{"formula": "BaSrZr2O6", "sg": "Amm2", "case": "+2.25% shear strain between [100] and [010]", "xc": "GGA-PBEsol", "average distance from each atom to its closest neighbor [Å]": 2.212, "shortest Ba–neighbor distance in the first coordination shell [Å]": 2.900, "longest Ba bond length in the first coordination shell [Å]": 3.035}
{"formula": "Ti₂PbSrO₆", "sg": "Pmm2, No. 25", "case": "+2.4% biaxial strain in the (100) plane, other dimensions held", "xc": "GGA-PBEsol", "average distance from each atom to its closest neighbor [Å]": 2.024, "shortest Pb–neighbor distance in the first coordination shell [Å]": 2.473, "longest Pb bond length in the first coordination shell [Å]": 2.535}
{"formula": "ZnCdMgO₃", "sg": "Cm, No. 8", "case": "+1.5% shear strain between [010] and [001]", "xc": "GGA-PBEsol", "average distance from each atom to its closest neighbor [Å]": 2.003, "shortest Zn–neighbor distance in the first coordination shell [Å]": 1.962, "longest Zn bond length in the first coordination shell [Å]": 1.990}
{"formula": "Sn₂Hf₂Se₃S₅", "sg": "Cm, No. 8", "case": "+4.5% shear strain between [010] and [100]", "xc": "PBE+D3(BJ)", "average distance from each atom to its closest neighbor [Å]": 2.569, "shortest Se–neighbor distance in the first coordination shell [Å]": 2.634, "longest Se bond length in the first coordination shell [Å]": 2.742}
{"formula": "LuGdO₃", "sg": "P3m1, No. 156", "case": "on the lattice of LaLuO3", "xc": "GGA-PBE", "average distance from each atom to its closest neighbor [Å]": 2.303, "average distance from the Gd site to its 7 nearest neighbors [Å]": 2.456}
{"formula": "PtSn₂ZrSe₈", "sg": "C2/m, No. 12", "case": "+1.5% shear strain between [001] and [010]", "xc": "r²SCAN", "average distance from each atom to its closest neighbor [Å]": 2.602, "shortest Pt–neighbor distance in the first coordination shell [Å]": 2.519, "longest Pt bond length in the first coordination shell [Å]": 2.557}
{"formula": "Ti₃HfO₈", "sg": "C2/m, No. 12", "case": "+0.75% shear strain between [100] and [010]", "xc": "GGA-PBEsol", "average distance from each atom to its closest neighbor [Å]": 1.957, "shortest Ti–neighbor distance in the first coordination shell [Å]": 1.935, "longest Ti bond length in the first coordination shell [Å]": 2.013}
{"formula": "W₂VS₃Se₃", "case": "atomically thin sheet, on the lattice of NbW2S3Se3", "xc": "GGA-PBEsol", "average distance from each atom to its closest neighbor [Å]": 2.414, "geometric thickness (center to center of the outermost atoms) [Å]": 3.375, "average distance from the V site to its 6 nearest neighbors [Å]": 2.419}
{"formula": "FeRuS₄", "sg": "P2/m, No. 10", "case": "+1.5% biaxial strain in the (010) plane, other dimensions held", "xc": "GGA-PBEsol", "average distance from each atom to its closest neighbor [Å]": 2.262, "shortest Fe–neighbor distance in the first coordination shell [Å]": 2.243, "longest Fe bond length in the first coordination shell [Å]": 2.261}
{"formula": "MgI₂", "sg": "R3̄m, No. 166", "case": "+3% biaxial strain in the (0001) plane, other dimensions held", "xc": "PBE+D3(BJ)", "average distance from each atom to its closest neighbor [Å]": 2.950, "shortest I–neighbor distance in the first coordination shell [Å]": 2.950, "longest I bond length in the first coordination shell [Å]": 2.950}
{"formula": "YSc6InN8", "sg": "Cmmm", "case": "+4.5% biaxial strain in the (001) plane, other dimensions held", "xc": "GGA-PBE", "average distance from each atom to its closest neighbor [Å]": 2.330, "shortest Sc–neighbor distance in the first coordination shell [Å]": 2.281, "longest Sc bond length in the first coordination shell [Å]": 2.409}
{"formula": "GeSi₃O₈", "sg": "P4̄, No. 81", "case": "+2.4% biaxial strain in the (001) plane, other dimensions held", "xc": "GGA-PBEsol", "average distance from each atom to its closest neighbor [Å]": 1.636, "shortest O–neighbor distance in the first coordination shell [Å]": 1.627, "longest O bond length in the first coordination shell [Å]": 1.735}